Computed values

Q: What does DFT-PBEsol give for D0a TiCu3?
A: The mean atomic volume is 12.4 A^3/atom.

Task: estimate the SCAN0 result for Sn11Si in C2.
Answer: calculated band gap 1.02 eV

Task: estimate the WC result for a Pd3ZnIn2(101) slab in #123 (12.0 Å film) (remark: doubtful: it includes the strain energy of another functional's geometry).
Answer: γ_surf 1.41 J m-2

Task: estimate the DFT-PBEsol result for aluminum at the germanium position (4-fold site) in a sheet of Ge2Te3 (6.25% Al).
Answer: mean density of states in a window of roughly ±0.4 eV centred on EF 0.444 states/eV per atom